DFT results

BaMg2(PO4)2 [P-3] by r²SCAN (remark: has imaginary modes; without LO-TO splitting) => top zone-centre optical mode 1187 cm⁻¹
La2Bi2Ti3O12 [Fmm2] by r²SCAN (remark: without LO-TO splitting) => top zone-centre optical mode 843 cm⁻¹
WMo3Te4Se4 [P3m1] by r2SCAN+rVV10 (remark: without LO-TO splitting) => top zone-centre optical mode 342 cm⁻¹
Ba3Hf2O7 [I4/mmm] by r²SCAN (remark: without LO-TO splitting) => top zone-centre optical mode 673 cm⁻¹